r2SCAN meta-GGA run on Mo₃ReSi₈ (space group Pm) finished: shear modulus = 152 GPa, Young's modulus = 368 GPa
r2SCAN meta-GGA run on Al₂Mo₃N₆ (space group P6₃/mcm) finished: shear modulus = 204 GPa, Young's modulus = 495 GPa
r2SCAN+rVV10 run on Cs₂Co₃Ga₁₃ (space group Pmma) finished: shear modulus = 33 GPa, Young's modulus = 83 GPa
r2SCAN+U run on Ni8Cr2O11 (space group P-1) finished: shear modulus = 104 GPa, Young's modulus = 265 GPa
r2SCAN meta-GGA run on ScZrC (space group Imma) finished: shear modulus = 64 GPa, Young's modulus = 161 GPa
r2SCAN+rVV10 run on Pt3Te7 (space group P-3) finished: shear modulus = 31 GPa, Young's modulus = 79 GPa
r2SCAN meta-GGA run on TaW₂Mo₂ (space group P4/nmm) finished: shear modulus = 136 GPa, Young's modulus = 351 GPa
r2SCAN meta-GGA run on BaHf2N3 (space group P-3m1) finished: shear modulus = 120 GPa, Young's modulus = 292 GPa